DFT results

According to SevenNet-l3i5 (machine-learned potential), hexagonal Y$_4$Sb$_2$S$_3$ (P$\bar{6}$m2, #187) has a G$_{Hill}$ of 16.28 GPa, a Hill Young's modulus E$_H$ of 44.53 GPa, a c$_{11}$ of 69.32 GPa, a c$_{12}$ of 56.91 GPa, a c$_{13}$ of 38.19 GPa and a c$_{33}$ of 99.86 GPa.